First-principles data

- polar orthorhombic HfO2 (Pca2_1), point defect N_O, O site surrounded by 3 Hf atoms averaging 2.10 Å away, m_tot(q = +4) = 1 μB, m_tot(q = +3) = 0 μB: HISS (remark: it has rearranged away from the named sites; one charge is never the lowest (negative U); such barriers missed their lab check, and real ones can be far lower) classical hole capture barrier at charge +3 from the configuration coordinate diagram 0.00 eV, hole capture barrier from Marcus theory (initial charge state +3) 0.00 eV
- zinc-blende InP (F-43m), point defect P_i, total spin moment of 1 μB in the 0 charge state and 0 μB in the -1 charge state: HISS (remark: from an extrapolated curve; such barriers missed their lab check, and real ones can be far lower) classical hole capture barrier at charge -1 from the configuration coordinate diagram 2.36 eV
- anatase TiO2 (I4_1/amd), point defect V_Ti, net magnetization 0 μB (q = -2), 1 μB (q = -3), metastable geometry for q = -2: r²SCAN (remark: one charge is never the lowest (negative U); one vibration describes it poorly; from an extrapolated curve; such barriers missed their lab check, and real ones can be far lower) Eb,n (classical, CC diagram, q = -2 before capture) 0.46 eV
- HfZrO4 (Pc), point defect V_Hf, total spin moment of 0 μB in the 0 charge state and 1 μB in the -1 charge state: DD-r2SCAN (remark: the same atoms are lower as another defect; a lower electronic state was found; the carrier changes its orbital on the way; one vibration describes it poorly; the host also self-traps holes; such barriers missed their lab check, and real ones can be far lower) classical hole capture barrier at charge -1 from the configuration coordinate diagram 0.33 eV, hole capture barrier from Marcus theory (initial charge state -1) 0.19 eV
- wurtzite GaN, O_N–H_i, net magnetization 1 μB (q = +1), 0 μB (q = 0), metastable geometry for q = 0: r²SCAN (remark: one charge is never the lowest (negative U); the pair isn't bound at some charges; one charge would lose its carrier to a band; such barriers missed their lab check, and real ones can be far lower) Eb,n (classical, CC diagram, q = +1 before capture) 0.20 eV, classical hole capture barrier at charge 0 from the configuration coordinate diagram 0.78 eV
- m-ZrO2, point defect Ir_Zr, total spin moment of 3 μB in the +2 charge state and 2 μB in the +1 charge state: HISS (remark: the spin is unsure; the host also self-traps holes; such barriers missed their lab check, and real ones can be far lower) classical hole capture barrier at charge +1 from the configuration coordinate diagram 0.06 eV, hole capture barrier from Marcus theory (initial charge state +1) 0.04 eV
- α-quartz SiO2 (P3221), Mg on Si's site next to a vacancy of O, net spin 1 μB at charge +1 and 0 μB at charge 0: HSE06 (remark: the carrier moves to other atoms on the way, and a lower barrier may exist; such barriers missed their lab check, and real ones can be far lower) classical hole capture barrier at charge 0 from the configuration coordinate diagram 0.11 eV, hole capture barrier from Marcus theory (initial charge state 0) 0.01 eV
- beta-Si3N4, V_N–H_i, N site surrounded by 3 Si atoms averaging 1.74 Å away, m_tot(q = -2) = 0 μB, m_tot(q = -3) = 1 μB: DD-r2SCAN (remark: such barriers missed their lab check, and real ones can be far lower) Eb,n (classical, CC diagram, q = -2 before capture) 0.03 eV, non-radiative electron-capture barrier by Marcus theory, starting from charge state -2 0.03 eV
- sapphire (Al2O3), F_O–V_O, total spin moment of 0 μB in the -1 charge state and 1 μB in the -2 charge state: HSE06 (remark: the same atoms are lower as another defect; such barriers missed their lab check, and real ones can be far lower) Eb,n (classical, CC diagram, q = -1 before capture) 0.26 eV
- cubic Y2O3, point defect Cu_Y, at the Y site with 6 O neighbors (average distance 2.28 Å), spin moment 2 μB in the 0 charge state and 1 μB in the -1 charge state, with the 0 charge state in a metastable structure: DD-r2SCAN (remark: the host also self-traps holes; from an extrapolated curve; such barriers missed their lab check, and real ones can be far lower) classical hole capture barrier at charge -1 from the configuration coordinate diagram 0.14 eV
- antiferrodistortive SrTiO3, point defect V_Sr, total spin moment of 1 μB in the -1 charge state and 0 μB in the -2 charge state: HSE06 (remark: one charge is never the lowest (negative U); depends on the cell's size; may include a distortion of the host itself; such barriers missed their lab check, and real ones can be far lower) Eb,n (classical, CC diagram, q = -1 before capture) 0.72 eV
- zinc-blende GaP, point defect Ir_Ga, net magnetization 0 μB (q = 0), 1 μB (q = -1), metastable geometry for q = -1: r²SCAN (remark: the spin is unsure; from an extrapolated curve; such barriers missed their lab check, and real ones can be far lower) Eb,n (classical, CC diagram, q = 0 before capture) 1.17 eV